DFT results

Task: estimate the rev-vdW-DF2 result for ring cleavage of surface-bound cyclo[CCCCHCHCH] to give the open-chain species CCHCHCHCC* on Mo(321) (remark: this method missed its lab check; the barrier may be too low, as DFT didn't follow the whole path).
Answer: activation barrier from the adsorbed reactant 0.50 eV